{"formula": "C13H6F3I2N", "sg": "P2_12_12_1", "case": "under 4 GPa pressure", "xc": "rVV10", "remark": "doubtful: the cell isn't fully relaxed", "hole mass (harmonic mean over directions) [m_e]": 1.280}
{"formula": "Al4GaAs5", "sg": "I-4m2", "case": "under uniaxial strain of +1% in the [110] direction", "xc": "hybrid DFT (HSE06)", "remark": "doubtful", "electron effective mass [m_e]": 0.32}